First-principles data

We ran rSCAN on KAlSiO4 in P31c (remark: doubtful) and found that its directional harmonic mean hole mass ⟨1/m_h*⟩⁻¹ is 1.892 m_e. We ran mBJ on LaBiGa2O6 in P4/mmm (remark: doubtful) and found that its directional harmonic mean hole mass ⟨1/m_h*⟩⁻¹ is 1.436 m_e. We ran DFT-LDA on YSc2AlN4 in Cm, No. 8 (+1.5% biaxial strain parallel to (100)) (remark: doubtful: the gap is so narrow that the bands may be inverted) and found that its directional harmonic mean hole mass ⟨1/m_h*⟩⁻¹ is 0.446 m_e. We ran GGA-PBEsol on AlInGa4P4As2 in Cm and found that its directional harmonic mean hole mass ⟨1/m_h*⟩⁻¹ is 0.198 m_e. We ran DFT-LDA on β-BiI in C2/m, No. 12 (uniaxial strain ∥ [100]: +1.5%) and found that its directional harmonic mean hole mass ⟨1/m_h*⟩⁻¹ is 0.733 m_e. When WMoO6 in P4/n, No. 85 (+0.5% biaxial strain parallel to (001)) is calculated with GGA-PBE, the directional harmonic mean hole mass ⟨1/m_h*⟩⁻¹ is 2.341 m_e, the strain energy per atom is 0.106 meV per atom and the average in-plane stress (tensile positive) is 0.576 GPa. When an atomically thin sheet of Bi2Te2Se (+0.75% in-plane biaxial strain) is calculated with PBE+rVV10L, the directional harmonic mean hole mass ⟨1/m_h*⟩⁻¹ is 0.605 m_e, the strain energy per atom is 0.796 meV per atom and the mean normal membrane stress (tension positive) is 0.551 N/m. When an atomically thin sheet of SiP (-1% in-plane biaxial strain) is calculated with LAK, the directional harmonic mean hole mass ⟨1/m_h*⟩⁻¹ is 1.766 m_e. When TiSi2O6 in C222, No. 21 is calculated with GGA-PBE, the directional harmonic mean hole mass ⟨1/m_h*⟩⁻¹ is 2.132 m_e. We ran GGA-PBEsol on NaAlTe2 in I4/mcm, No. 140 (under 1 GPa pressure) (remark: doubtful) and found that its directional harmonic mean hole mass ⟨1/m_h*⟩⁻¹ is 0.455 m_e. When Hf5SiN8 in F-43m is calculated with GGA-PBEsol, the directional harmonic mean hole mass ⟨1/m_h*⟩⁻¹ is 0.682 m_e. We ran rVV10+U on Hf3SnO8 in I-42m, No. 121 and found that its directional harmonic mean hole mass ⟨1/m_h*⟩⁻¹ is 1.606 m_e. When Pb3HfTi2O9 in P4/mmm, No. 123 is calculated with GGA-PBEsol, the directional harmonic mean hole mass ⟨1/m_h*⟩⁻¹ is 0.417 m_e. When MgZn5O6 in R3, No. 146 (+2% biaxial strain parallel to (0001)) is calculated with vdW-DF-cx, the directional harmonic mean hole mass ⟨1/m_h*⟩⁻¹ is 0.583 m_e. When InGa3P2As2 in Pmm2 (+0.5% biaxial strain in the (001) plane) is calculated with GGA-PBEsol, the directional harmonic mean hole mass ⟨1/m_h*⟩⁻¹ is 0.110 m_e, the strain energy per atom is 0.341 meV per atom and the average in-plane stress (tensile positive) is 0.552 GPa. We ran r2SCAN meta-GGA on ZrTi3O8 in C222, No. 21 (+2.4% biaxial strain parallel to (010)) (remark: doubtful) and found that its directional harmonic mean hole mass ⟨1/m_h*⟩⁻¹ is 2.089 m_e. We ran PBE+D4 on Sr2AlSbO6 in Fm-3m, No. 225 (under 15 GPa pressure) (remark: doubtful) and found that its directional harmonic mean hole mass ⟨1/m_h*⟩⁻¹ is 0.893 m_e. We ran LAK on InGa2BN4 in P3m1 (at 4 GPa) and found that its directional harmonic mean hole mass ⟨1/m_h*⟩⁻¹ is 0.582 m_e. When InGa3O6 in Cm, No. 8 (under 6 GPa pressure) is calculated with PBE+D3(BJ) (remark: doubtful), the directional harmonic mean hole mass ⟨1/m_h*⟩⁻¹ is 0.875 m_e. When PbZn3Te4 in P3m1, No. 156 is calculated with GGA-PBE, the directional harmonic mean hole mass ⟨1/m_h*⟩⁻¹ is 0.361 m_e. When pyrargyrite Ag3SbS3 is calculated with GGA-PBE, the directional harmonic mean hole mass ⟨1/m_h*⟩⁻¹ is 0.559 m_e. We ran GGA-PBE on SnWO5 in Pm, No. 6 (remark: doubtful) and found that its directional harmonic mean hole mass ⟨1/m_h*⟩⁻¹ is 2.183 m_e. When Sr2HfTiO6 in P4/mmm, No. 123 is calculated with DFT-LDA (remark: doubtful), the directional harmonic mean hole mass ⟨1/m_h*⟩⁻¹ is 1.196 m_e. We ran GGA-PBEsol on Ca2TiSnO6 in P4/mmm, No. 123 (remark: doubtful) and found that its directional harmonic mean hole mass ⟨1/m_h*⟩⁻¹ is 1.125 m_e.